DFT results

r2SCAN, for the best-conducting or the mean polarisation gives rutile RhO2 (remark: above a zero of ε1 at 0.95 eV that is too damped to count) an energy of the lowest plasmon for the best-conducting or the mean polarisation of 10.09 eV.